Within r²SCAN+rVV10, As$_2$Te$_2$S in R$\bar{3}$m is found to have a calculated Kane energy of the transition across the least direct gap of 1.19 eV.
CdSnI4 in P2/m (carriers: holes) was studied in hybrid DFT (HSE06), where its hole mass in HSE06, in the lightest direction equals 0.72 mₑ, its hole mass in HSE06, in the heaviest direction equals 1.35 mₑ, its density-of-states mass of the holes in HSE06 equals 1.04 mₑ, its assured density-of-states mass of the holes in HSE06 equals 1.04 mₑ, its complexity factor of the holes in HSE06 equals 1.0 and its assured complexity factor of the holes in HSE06 equals 1.0.
Within hybrid DFT (HSE06), Sr$_3$HoRhO$_6$ in R$\bar{3}$c (remark: 4f levels left out) is found to have a calculated band gap of 4.10 eV.
chalcopyrite MgGeAs$_2$ was studied in DFT (r2SCAN), where its lattice thermal conductivity in its best direction at 300 K by the Boltzmann equation in r2SCAN equals 17.16 W/(m K).
Within r²SCAN+D4, HgHfS$_2$ in R$\bar{3}$m (remark: with spin-orbit coupling) is found to have an energy above competing phases of 50 meV/atom.
Within r²SCAN, with independent particles, BaNb$_4$O$_6$ in P4/mmm is found to have a film's extinction coefficient k at 365 nm of 1.84 and a film's refractive index n at 365 nm of 1.91.
KDyS$_2$ in R$\bar{3}$m was studied in hybrid DFT (HSE06) (remark: 4f levels left out), where its calculated band gap equals 3.25 eV.
Within r²SCAN+rVV10, Bi4Te5S in Cm is found to have a lattice thermal conductivity in its best direction at 300 K by the Boltzmann equation in r2SCAN of 1.41 W/(m K).
Within DFT (r2SCAN), Li2EuSiTe4 in I-42m is found to have a formation energy of -0.98 eV per atom.
La$_3$Ir$_2$Zn$_3$ in Cmcm was studied in DFT (r2SCAN), where its shear modulus equals 20 GPa and its Young's modulus equals 56 GPa.
Within hybrid DFT (HSE06), simmonsite Na$_2$LiAlF$_6$ is found to have a calculated band gap of 10.05 eV.
TiMo7 in P4/mmm was studied in DFT (r2SCAN), where its shear modulus equals 108 GPa and its Young's modulus equals 284 GPa.
Within DFT (r2SCAN), Y$_4$P$_3$Se in I4/mmm is found to have a bulk modulus of 90 GPa.
Ag$_4$HfTe$_4$ in I$\bar{4}$2m was studied in r²SCAN+rVV10, where its bulk modulus equals 43 GPa.
Within AMSET without the carriers' screening of phonons (r²SCAN's bands fitted to HSE06's, with spin-orbit coupling), CuAlTe$_2$ in I$\bar{4}$2d (temperature: 600, bands: hse06, carriers: holes, doping: 19) is found to have a Seebeck coefficient with 10¹⁹ holes per cm³ at 600 K by AMSET of 372 μV/K, a peak power factor with holes at 600 K by AMSET of 24.6 μW/(cm K²), a peak power factor with holes at 600 K by AMSET along the best axis of 25.0 μW/(cm K²), a ratio of the best axis's peak power factor with holes at 600 K by AMSET to the worst axis's at that doping of 1.1 and a peak figure of merit with holes at 600 K for an assumed lattice of 0.84.
Within DFT (r2SCAN), Li$_7$TaO$_6$ in R3 is found to have a density of 4.21 g/cm³, an energy above competing phases of 36 meV/atom and a cohesive energy of 4.94 eV/atom.